{"compound": "Ti3SiC2", "space_group": "P63/mmc", "system": "Re migration by the vacancy mechanism, on Si's site, paired with a vacancy of Si", "method": "DFT (r2SCAN)", "remark": "not checked against measurements; activation energies built on it missed their lab check", "barrier to migration parallel to the (001) plane [eV]": 1.12, "highest saddle-point energy for solute jumps, relative to the most stable solute–vacancy pair [eV]": 1.12}
{"compound": "diffusion of the substitutional Ge–Ru-vacancy pair along the Σ3 (112)[1-10] STGB of CsCl-type RuAl", "method": "DFT (PBEsol)", "remark": "not checked against measurements; the defect's lowest form includes an antisite, and might come apart; a path might leave an antisite behind", "migration barrier E_m, [1-10] direction [eV]": 2.24, "migration barrier E_m, [11-1] direction [eV]": 2.94, "lowest-direction migration energy relative to bulk [eV]": -0.28, "migration barrier in the easiest direction minus the bulk's, plus the segregation energy [eV]": -1.36}
{"compound": "RuTi", "space_group": "Pm-3m", "system": "vacancy-mediated Ge diffusion, replacing ruthenium, with a ruthenium-site vacancy as its partner", "method": "DFT (r2SCAN)", "remark": "not checked against measurements; an upper bound; activation energies built on it missed their lab check", "activation energy for migration in three dimensions [eV]": 4.40, "highest saddle-point energy for solute jumps, relative to the most stable solute–vacancy pair [eV]": 3.33}
{"compound": "NiSi2", "space_group": "Fm-3m", "system": "migration of the Ni vacancy, diffusion of the material's own atoms", "method": "DFT (r2SCAN)", "remark": "not checked against measurements; activation energies built on it missed their lab check", "activation energy for migration in three dimensions [eV]": 3.46}
{"compound": "cubic CaF2", "system": "Sc–vacancy pair moving on the Ca sublattice, path: the lowest for long-range travel, charge -1", "method": "DFT (r2SCAN)", "remark": "not checked against measurements", "migration energy [eV]": 2.26, "pressure derivative of the migration barrier, dE_m/dP [Å³]": 20.3, "lowest slope of migration energy vs. tensile biaxial strain in the (001) plane among hop orientations [meV/%]": -196, "dE_m/dε for in-plane biaxial strain, (001) plane (ε > 0 in tension, max. over orientations) [meV/%]": -110, "minimum strain derivative of the migration barrier over orientations, uniaxial stress along [110] (tensile strain positive) [meV/%]": -83, "largest (most positive) strain coefficient of the migration energy among orientations, under uniaxial tension along [110] [meV/%]": 25}
{"compound": "diffusion of the pair of substitutional F and a vacancy on N sites in bulk rock-salt TiN", "method": "RPBE", "remark": "not checked against measurements", "E_m [eV]": 2.62}
{"compound": "Ni3Si", "space_group": "Pm-3m", "system": "migration of the Ag interstitial", "method": "PBEsol on r2SCAN geometries", "remark": "not checked against measurements", "activation energy for migration in three dimensions [eV]": 1.70, "solution energy at the highest saddle point, relative to bulk Ag [eV]": 6.73}
{"compound": "AuAl2", "space_group": "Fm-3m", "system": "Rh migration by the vacancy mechanism, on Al's site, paired with a vacancy of Al", "method": "RPBE on r2SCAN geometries", "remark": "not checked against measurements; activation energies built on it missed their lab check", "activation energy for migration in three dimensions [eV]": 1.88, "highest saddle-point energy for solute jumps, relative to the most stable solute–vacancy pair [eV]": 1.88}
{"compound": "VN", "space_group": "P-6m2", "system": "migration of the Pt interstitial", "method": "DFT (r2SCAN)", "remark": "not checked against measurements", "activation energy for migration in three dimensions [eV]": 1.11, "solution energy at the highest saddle point, relative to bulk Pt [eV]": 15.17}
{"compound": "V2N", "space_group": "P-31m", "system": "vacancy-mediated K diffusion, replacing vanadium, with a vanadium-site vacancy as its partner", "method": "DFT (r2SCAN)", "remark": "not checked against measurements; activation energies built on it missed their lab check", "barrier to migration parallel to the (001) plane [eV]": 4.55, "upper bound on the 3D migration barrier [eV]": 4.75, "highest saddle-point energy for solute jumps, relative to the most stable solute–vacancy pair [eV]": 4.50}
{"compound": "TaN", "space_group": "P-62m", "system": "vacancy-mediated Ru diffusion, replacing tantalum, with a tantalum-site vacancy as its partner", "method": "DFT (r2SCAN)", "remark": "not checked against measurements; activation energies built on it missed their lab check", "activation energy for migration in the [001] direction [eV]": 3.53, "upper bound on the 3D migration barrier [eV]": 4.72, "highest saddle-point energy for solute jumps, relative to the most stable solute–vacancy pair [eV]": 1.57}
{"compound": "Ta2N", "space_group": "P-31m", "system": "Ga migration by the vacancy mechanism, on Ta's site, paired with a vacancy of Ta", "method": "DFT (r2SCAN)", "remark": "not checked against measurements; activation energies built on it missed their lab check", "barrier to migration parallel to the (001) plane [eV]": 3.89, "upper bound on the 3D migration barrier [eV]": 4.10, "highest saddle-point energy for solute jumps, relative to the most stable solute–vacancy pair [eV]": 3.46}
{"compound": "diffusion of the pair of substitutional Ni and a vacancy on Al sites in bulk CsCl-type IrAl", "method": "DFT (r2SCAN)", "remark": "not checked against measurements", "E_m [eV]": 2.80}
{"compound": "MoP", "space_group": "P-6m2", "system": "migration of the Pt interstitial", "method": "PBEsol on r2SCAN geometries", "remark": "not checked against measurements", "barrier to migration parallel to the (001) plane [eV]": 1.81, "activation energy for migration in three dimensions [eV]": 1.96, "solution energy at the highest saddle point, relative to bulk Pt [eV]": 7.39}
{"compound": "diffusion of the B interstitial or interstitialcy along the Σ5 (310)[001] symmetric tilt grain boundary in diamond-cubic Si", "system": "net charge +1 e", "method": "DFT (PBEsol)", "remark": "not checked against measurements; no finite-size charge correction", "migration barrier E_m, [001] direction [eV]": 0.85, "migration barrier E_m, [1-30] direction [eV]": 0.74, "lowest-direction migration energy relative to bulk [eV]": -0.39}
{"compound": "diffusion of the pair of substitutional Cl and a vacancy on Rh sites along the Σ5 (310)[001] symmetric tilt grain boundary in CsCl-type RhAl", "method": "DFT (r2SCAN)", "remark": "not checked against measurements", "migration barrier E_m, [001] direction [eV]": 2.13, "migration barrier E_m, [1-30] direction [eV]": 4.44, "lowest-direction migration energy relative to bulk [eV]": -1.69, "migration barrier in the easiest direction minus the bulk's, plus the segregation energy [eV]": -3.88}
{"compound": "Ta4N5", "space_group": "I4/m", "system": "migration of the Ru interstitial", "method": "PBEsol on r2SCAN geometries", "remark": "not checked against measurements; a lower path may be missing", "activation energy for migration in three dimensions [eV]": 4.26, "solution energy at the highest saddle point, relative to bulk Ru [eV]": 7.67}
{"compound": "Ir", "space_group": "Fm-3m", "system": "vacancy-mediated Os diffusion, replacing iridium, with an iridium-site vacancy as its partner", "method": "optB86b-vdW on r2SCAN geometries", "remark": "not checked against measurements", "activation energy for migration in three dimensions [eV]": 3.12, "highest saddle-point energy for solute jumps, relative to the most stable solute–vacancy pair [eV]": 3.12, "E_b(solute–vacancy), with E_b > 0 for attraction [eV]": -0.01}
{"compound": "Ta", "space_group": "Im-3m", "system": "vacancy-mediated Li diffusion, replacing tantalum, with a tantalum-site vacancy as its partner", "method": "optB86b-vdW on r2SCAN geometries", "remark": "not checked against measurements", "activation energy for migration in three dimensions [eV]": 0.83, "highest saddle-point energy for solute jumps, relative to the most stable solute–vacancy pair [eV]": 0.34, "E_b(solute–vacancy), with E_b > 0 for attraction [eV]": 0.26}
{"compound": "diffusion of the W self-interstitial along the (103)[010] symmetric tilt grain boundary in C11b WSi2", "method": "DFT (PBEsol)", "remark": "not checked against measurements", "migration barrier E_m, [010] direction [eV]": 2.23}
{"compound": "Ta2AlC", "space_group": "P6_3/mmc", "system": "vacancy-mediated Hf diffusion, from substitutional Hf on the Al sublattice plus an Al vacancy, the most stable pair having Hf on an Ta site", "method": "optB86b-vdW on r2SCAN geometries", "remark": "not checked against measurements; activation energies built on it missed their lab check", "barrier to migration parallel to the (001) plane [eV]": 1.29, "highest saddle-point energy for solute jumps, relative to the most stable solute–vacancy pair [eV]": 1.29}
{"compound": "MoC", "space_group": "P-6m2", "system": "vacancy-mediated Cr diffusion, replacing molybdenum, with a molybdenum-site vacancy as its partner", "method": "RPBE on r2SCAN geometries", "remark": "not checked against measurements; activation energies built on it missed their lab check", "barrier to migration parallel to the (001) plane [eV]": 2.94, "upper bound on the 3D migration barrier [eV]": 3.25, "highest saddle-point energy for solute jumps, relative to the most stable solute–vacancy pair [eV]": 2.54}
{"compound": "Ni2Si", "space_group": "Pnma", "system": "vacancy-mediated Cu diffusion, Ni-site species + V_Ni pair, cell setting with b < a < c", "method": "DFT (r2SCAN)", "remark": "not checked against measurements; activation energies built on it missed their lab check", "activation energy for migration in the [010] direction [eV]": 1.21, "upper bound on the migration barrier within the (100) plane [eV]": 1.32, "upper bound on the 3D migration barrier [eV]": 1.46, "highest saddle-point energy for solute jumps, relative to the most stable solute–vacancy pair [eV]": 1.21}
{"compound": "diffusion of the pair of substitutional Cl and a vacancy on Ti sites in bulk C54 TiSi2", "method": "DFT (r2SCAN)", "remark": "not checked against measurements; the defect's lowest form includes an antisite, and might come apart; a path might leave an antisite behind", "E_m [eV]": 3.66}